r²SCAN+U run on orthorhombic VLi2Cl4 in #65 finished: MFA critical temperature T_c = 64 K, Weiss constant θ = -68 K, width of the magnon spectrum = 11 meV, spin-wave velocity v_sw (maximum) = 6.0 km/s, lowest magnon velocity = 0.67 km/s
DFT-r2SCAN run on orthorhombic AgCu3Sr4 in #25 finished: bulk modulus B = 29 GPa
DFT-r2SCAN run on Mg2AsH in P21/m finished: ΔH_f = -0.5 eV/atom
DFT-r2SCAN run on cubic InCuMgY in #216 finished: interband imaginary permittivity ε″ at 0.5 eV = 13, interband imaginary permittivity ε″ at 0.75 eV = 15, interband imaginary permittivity ε″ at 1 eV = 24, interband imaginary permittivity ε″ at 1.25 eV = 28, interband imaginary permittivity ε″ at 1.5 eV = 19, interband imaginary permittivity ε″ at 2 eV = 12
DFT-r2SCAN run on orthorhombic Hf3Li14Rb2O14 in #71 finished: effective mass of electrons = 0.82 m_0
r²SCAN+rVV10 run on orthorhombic ZnCaSb2 in #62 finished: calculated energy gap including spin-orbit interaction = 0.00 eV
r²SCAN+U run on Fe2ScF9 in P-3m1 finished: ΔH_f = -3.2 eV/atom
DFT-r2SCAN run on orthorhombic Pt2YCa in #31 finished: electric field gradient V_zz at Ca = -1.31 ×10²¹ V/m², EFG asymmetry parameter η at the Ca site = 0.29, Ca NQCC (absolute value) = 1.29 MHz, highest zero-field quadrupole resonance frequency of the Ca nuclei = 0.274 MHz, electric field gradient V_zz at Y = 3.87 ×10²¹ V/m², EFG asymmetry parameter η at the Y site = 0.75
r²SCAN+rVV10 run on monoclinic C10H16FeN6O2 in #9 finished: mean atoms-in-molecules (AIM) charge on Fe = 1.05 e, mean atoms-in-molecules (AIM) charge on C = 0.44 e, mean atoms-in-molecules (AIM) charge on O = -0.54 e, mean atoms-in-molecules (AIM) charge on N = -0.93 e, mean atoms-in-molecules (AIM) charge on H = 0.08 e
r²SCAN+rVV10 run on Ge(BF4)2 in C2/m finished: effective mass of electrons = 2.10 m_0
DFT-r2SCAN run on orthorhombic OsLuB2 in #62 finished: resistivity–mean free path product along the worst axis = 33.4 ×10⁻¹⁶ Ω m²
DFT-r2SCAN run on orthorhombic In2AgLa8 in #71 finished: absorption cross section per unit volume of a small sphere in water from 400 to 700 nm = 17 μm²/μm³, absorption cross section per unit volume of a small sphere in water from 700 to 1350 nm = 4.3 μm²/μm³
DFT-r2SCAN run on orthorhombic Cu4Er3Ge4 in #71 finished: resistivity–mean free path product along the worst axis = 46.4 ×10⁻¹⁶ Ω m²
DFT-r2SCAN run on orthorhombic CuPtTa in #44 finished: elastic stiffness constant C44 = 129 GPa, elastic stiffness constant C55 = 48.9 GPa, elastic stiffness constant C66 = 125 GPa
r²SCAN+rVV10 shifted to the HSE06 gap run on tetragonal AuRb2Br5 in #107 finished: static index of refraction (electronic only) = 2.55, ε_∞ = 6.52, double refraction at long wavelengths = 1.021, birefringence at 589 nm = 0.573, photon energy hν at the 1 per micron onset of direct absorption = 1.53 eV, calculated energy difference ΔE (absorption onset minus band gap) = 0.03 eV
DFT-r2SCAN run on orthorhombic Al3Zr12Sb in #47 finished: mean atoms-in-molecules (AIM) charge on Zr = 0.49 e, mean atoms-in-molecules (AIM) charge on Al = -1.39 e, mean atoms-in-molecules (AIM) charge on Sb = -1.71 e
r²SCAN+rVV10 run on monoclinic AgCaSbTe3 in #11 finished: Ag 4d PDOS per atom integrated over occupied states = 9.9, centroid of the occupied Ag 4d PDOS (E_VBM = 0) = -4.28 eV, Sb 5s PDOS per atom integrated over occupied states = 2.0, centroid of the occupied Sb 5s PDOS (E_VBM = 0) = -8.79 eV, Sb 5p PDOS per atom integrated over occupied states = 2.6, Te 5s PDOS per atom integrated over occupied states = 1.9
r²SCAN+rVV10 run on monoclinic InNaK2Br6 in #14 finished: energy above the hull (EAH) = 0.0 meV per atom, cohesive energy per atom = 3.03 eV/atom, density ρ = 3.75 g/cc
DFT-r2SCAN run on PbSbO2I in Cmcm finished: m_e*[010] = 0.33 m_0, effective mass of electrons along the crystallographic a axis = 0.34 m_0, electron m* (∥ c) = 0.43 m_0
DFT-r2SCAN run on orthorhombic Ir3La2Si5 in #72 finished: electric field gradient V_zz at La = 5.11 ×10²¹ V/m², EFG asymmetry parameter η at the La site = 0.67, La NQCC (absolute value) = 25.4 MHz, highest zero-field quadrupole resonance frequency of the La nuclei = 5.20 MHz
r²SCAN+rVV10 run on rhombohedral AlPtCaSr in #160 (remark: metallic, and in good metals electrons carry most of the heat) finished: r²SCAN Wiedemann-Franz electronic thermal conductivity κ_el at 300 K = 24 W/(m K), Pugh's ratio B/G = 4.21, longitudinal wave velocity = 2.91 km/s, transverse elastic wave velocity v_t = 1.23 km/s, mean sound velocity v_m = 1.40 km/s, θ_Debye = 132 K, minimum lattice thermal conductivity = 0.30 W/(m K)
DFT-r2SCAN run on tetragonal CuPdLaGe2 in #119 finished: calculated electronic band gap = 0.0 eV
DFT-r2SCAN run on rhombohedral Ga2Au4ScCa in #166 finished: 450 nm reflectance = 54 %, 550 nm reflectance = 66 %, 633 nm reflectance = 74 %, 650 nm reflectance = 75 %
DFT-r2SCAN run on RbGaAs2O7 in P-1 finished: cell volume per atom = 14 Å3/atom
r²SCAN+U run on ZnMnSnF6 in P-31c finished: opposite-spin valence band edge below the VBM = 0.59 eV, width of the fully spin-polarized energy window above the CBM = 0.21 eV
DFT-r2SCAN run on Ta5Pt in C2/m finished: shortest Ta–Pt bond length = 2.82 Å, NN Ta–Ta separation = 2.82 Å
r²SCAN+rVV10 run on orthorhombic RbN2H6Cl in #72 finished: calculated minimum direct band gap = 5.26 eV
r²SCAN+rVV10 shifted to the HSE06 gap run on rhombohedral ordered SrSe0.75S0.25 in #166 finished: photon energy hν at the 1 per micron onset of direct absorption = 3.70 eV, calculated energy difference ΔE (absorption onset minus band gap) = 0.61 eV, photon energy hν at the 10 per micron onset of direct absorption = 3.87 eV, direct absorption coefficient at 589 nm = 0.00 per μm, maximum theoretical PV efficiency for a 0.5-micrometer-thick absorber (direct absorption only) = 0.4 %
DFT-r2SCAN run on Ta4Pt5Zn in P4/mmm finished: Ta 5d PDOS per atom integrated over occupied states = 4.0, barycentre of the filled part of the Ta 5d band referenced to the Fermi energy = -2.88 eV, Pt 5d PDOS per atom integrated over occupied states = 8.9, barycentre of the filled part of the Pt 5d band referenced to the Fermi energy = -4.36 eV, Zn 3d PDOS per atom integrated over occupied states = 10, barycentre of the filled part of the Zn 3d band referenced to the Fermi energy = -7.70 eV
DFT-r2SCAN run on monoclinic MgY5 in #8 finished: electric field gradient V_zz at Mg = 0.78 ×10²¹ V/m², EFG asymmetry parameter η at the Mg site = 0.55, Mg NQCC (absolute value) = 3.77 MHz, highest zero-field quadrupole resonance frequency of the Mg nuclei = 1.07 MHz
DFT-r2SCAN run on orthorhombic ordered Ba0.5Sr0.5CuO2 in #38 finished: ΔH_f = -1.9 eV/atom
DFT-r2SCAN run on tetragonal Pd3Se2S in #135 finished: energy offset between the first and second valence bands = 0.00 eV